1. NaLaRuH6 in F-43m: DFT (r2SCAN) decomposition energy per H2 released 1.60 eV per molecule, first-step weight loss due to H2 release 1.50 %
2. Y2ScH6 in I4/mmm: DFT (r2SCAN) decomposition energy per H2 released 2.25 eV per molecule, first-step weight loss due to H2 release 0.88 %
3. NaBaCrH6 in F-43m: DFT (r2SCAN) decomposition energy per H2 released 0.67 eV per molecule, first-step weight loss due to H2 release 1.38 %
4. Y3MgH4 in P4/mmm: DFT (r2SCAN) (remark: the crystal is unstable) decomposition energy per H2 released 2.34 eV per molecule
5. NaGaH3 in P2_1/c: DFT (r2SCAN) decomposition energy per H2 released 0.24 eV per molecule, first-step weight loss due to H2 release 2.37 %
6. Sc4MgH6 in I4/mmm: DFT (r2SCAN) (remark: the crystal is unstable) decomposition energy per H2 released 2.20 eV per molecule
7. K2MgH4 in I4/mmm: DFT (r2SCAN) decomposition energy per H2 released 1.23 eV per molecule, first-step weight loss due to H2 release 3.78 %
8. FeH(OH)F2·H2O in C2/m, species: H2, start: crystal: r2SCAN+rVV10 (remark: the crystal is unstable) decomposition energy per H2 released -1.04 eV per molecule
9. HfFeH6 in F-43m, species: H2: DFT (r2SCAN) decomposition energy per H2 released 0.38 eV per molecule, first-step weight loss due to H2 release 1.68 %